First-principles data

compound, case, functional, remark, ¹⁷O quadrupole coupling C_Q (eQV_zz/h) [MHz], electric-field-gradient (EFG) asymmetry η
amorphous InGaZnO4 of low density (5.53 g/cm³), "O atom (bonded to 1 Ga and 2 Zn; 1.70 Å from the defect) at an O vacancy holding two H (charge +2; as one H on metal and a hydroxyl; the missing O was bonded to 2 In and 1 Zn; nearest metals In at 2.1 Å, In at 2.1 Å, Zn at 2.6 Å, Zn at 3.6 Å and Zn at 3.6 Å)", r2SCAN meta-GGA, such values missed their lab check; a learned potential made the glass, 3.40, 0.61